First-principles data

We ran r2SCAN+rVV10 on the ligand transfer F* + AlCl(CH3)2 → Cl* + AlF(CH3)2, which hands Cl to a top Zr atom (originally bonded to 6 F) on (100)-oriented β-ZrF4 surface (surface unit cell of 1.54 nm²) and found that its length of the new Cl-Zr bond in the product is 2.32 Å.
When the ligand transfer F* + BCl3 → Cl* + BFCl2, which hands Cl to a top Zr atom (originally bonded to 5 F and 3 O; already with 2 Cl in place of as many F) on fluorinated (-111) surface of monoclinic ZrO2 with 18.0 F atoms per nm² (surface unit cell of 1.33 nm²) is calculated with r2SCAN+rVV10 (remark: a surface atom is also pulled from its site; the starting surface has a lower form; the surface is metastable, as it has a lower form), the length of the new Cl-Zr bond in the product is 2.31 Å.